Calculated properties

r²SCAN+U+rVV10 predicts that CuFeO(OH)2F [P-1] has a largest atomic moment of 3.94 μB, a magnetisation of 0.00 T and a lead of parallel spins over the best other order of -48 meV per magnetic atom.
r²SCAN+rVV10 gives PmTaBr8 [P-1] a density of 4.80 g/cm³ and an energy above competing phases of 42 meV/atom.
r²SCAN gives GeW2O6 [C2/c] a density of 8.05 g/cm³, an energy above competing phases of 119 meV/atom, a cohesive energy of 6.05 eV/atom and a states at Fermi level of 0.10 per eV per atom.
r²SCAN+rVV10 predicts that CoPt2Te4 [C2/m] has a formation energy of -0.22 eV per atom.
r²SCAN+U predicts that FeVO3 [R3c] has a density of 5.06 g/cm³ and an energy above competing phases of 16 meV/atom.
r²SCAN+U predicts that Na4MnO4 [Cmcm] has a theoretical band gap of 0.83 eV.
r²SCAN gives full-Heusler Fe2TiGe [Fm-3m] a net magnetic moment of 0.00 μB per atom.
HSE06 gives K4PbO4 [P-1] a theoretical least direct gap of 3.23 eV and a theoretical band gap with spin-orbit coupling of 3.24 eV.
r²SCAN gives Sc3B [P63/mmc] a formation energy of -0.05 eV per atom.
r²SCAN predicts that BaTiP2 [Pnma] has a formation energy of -1.21 eV per atom.
r²SCAN gives spinel ZnSc2S4 a density of 3.26 g/cm³, an energy above competing phases of 3 meV/atom and a cohesive energy of 4.90 eV/atom.
r²SCAN gives NaLaReTcO6 [R3] a largest atomic moment of 1.40 μB and a magnetisation of 0.00 T.
HSE06+D3 predicts that Mg6Sb3As [P3m1] has a formation energy of -0.53 eV per atom.
r²SCAN gives SrCaSc2O5 [C2/m] a theoretical least direct gap of 3.56 eV.
r²SCAN+rVV10 gives Ga2GeTe4 [P1] a volume of 30.1 Å³ per atom.
r²SCAN predicts that BaBiCuF7 [P-1] (remark: the magnetic order is undecided) has a net magnetic moment of 0.00 μB per atom.